Computed values

Within HSE06, on the structure from r2SCAN+rVV10, of the electrons alone, at long wavelengths, NaSnP (space group P6₃mc) is found to have a n (HSE06) of 2.995 and an optical birefringence from the HSE06 hybrid functional of 0.603. Within HSE06, on the structure from r2SCAN+U+rVV10, of the electrons alone, at long wavelengths, CuGeO₃ (space group P2₁/m) is found to have a n (HSE06) of 1.876 and an optical birefringence from the HSE06 hybrid functional of 0.237. Within HSE06, on the structure from r2SCAN+rVV10, of the electrons alone, at long wavelengths, Cs2PtTe2 (space group C2/m) is found to have a n (HSE06) of 2.448 and an optical birefringence from the HSE06 hybrid functional of 0.877.